Calculated properties

We ran r2SCAN+rVV10 on Ce2NiRh3 in R-3m, No. 166 and found that its volume per atom is 16.8 Å3/atom.
We ran DFT-HSE06 on K2Mg3SnP4 in C222, No. 21 and found that its volume per atom is 26.1 Å3/atom.
We ran DFT-PBEsol on V12Al3C8 in P6_3/mcm, No. 193 and found that its volume per atom is 10.6 Å3/atom.
We ran r2SCAN+rVV10 on CuIn2AsS2 in I-4m2 and found that its volume per atom is 23.2 Å3/atom.
We ran r2SCAN+rVV10 on CsAuSiS3 in C2/m, No. 12 and found that its volume per atom is 28.0 Å3/atom.
When KAlTe2 in I4/mcm is calculated with r2SCAN+rVV10, the volume per atom is 31.7 Å3/atom.
When Hf2Cu2In in P42/mnm is calculated with r2SCAN+rVV10, the volume per atom is 17.1 Å3/atom.
We ran DFT-HSE06 on ordered Ga0.875Al0.125P in F-43m, No. 216 and found that its volume per atom is 20.4 Å3/atom.